At the HSE level, AgHIF in Cmc21 shows a computed band gap of 3.0 eV. According to HSE, Ta2Co2GaAs in I-42d has a computed band gap of 1.4 eV. According to G0W0 with spin-orbit coupling, cubic ordered Ga0.25Al0.75As in #215 has a computed band gap of 2.1 eV. When Ga0.25Al0.75As (alloy, F-43m) is measured, the band gap is 2.0 eV (300 K, indirect, Schottky barrier photoresponse). At the HSE level, triclinic Tl2Sr11Zn23O36 in #1 shows a computed band gap of 2.2 eV. At the HSE level, Li4Sr3Si2N6 in C2/m shows a computed band gap of 3.1 eV. According to r²SCAN, monoclinic LiMg2Zn3Be3ScSe10 in #6 has a computed band gap of 1.9 eV. At the r2SCAN+rVV10 level, body-centered cubic francium (non-spin-polarized) shows a computed band gap of 0.0 eV. At the HSE level, Ba8Al10O5(BO3)12 in P-1 shows a computed band gap of 6.2 eV.